Calculated properties

compound & space group & case & observed & theory & result \\
\hline
NbVCN & P3m1 & - & - & PET-MAD-S 1.6 (machine-learned potential) & lowest optical phonon at the zone centre (negative if imaginary) 198.7 cm⁻¹ \\
AlB2-type TiB2 & P6/mmm & +2% biaxial strain in the (0001) plane, other dimensions held & unstrained TiB2 (P6/mmm): resistivity 9 μΩ cm (298 K, probably sintered sample), resistivity 6.5 μΩ cm (single crystal, along c, 293 K) & r2SCAN & lowest optical phonon at the zone centre (negative if imaginary) 491.4 cm⁻¹; resistivity from phonons at 300 K (in the basal plane) 7.855 μΩ cm; resistivity from phonons at 300 K (along c) 9.356 μΩ cm; electron-phonon coupling constant λ 0.124; electrons' mean free path at 300 K 34.43 nm \\